First-principles data

At the DFT (r2SCAN) level, Na2Pb2O3 (space group #155) shows a density of 6.45 g/cm³ and a cohesive energy of 3.65 eV/atom.
At the r²SCAN+rVV10 level, BaSn(PO4)2 (space group C2/m) shows a density of 4.44 g/cm³, an energy above competing phases of -32 meV/atom and a cohesive energy of 5.61 eV/atom. In the lab, it shows a density of 4.369 g/cm³ (single crystal, 298 K, X-ray density, single-crystal X-ray diffraction).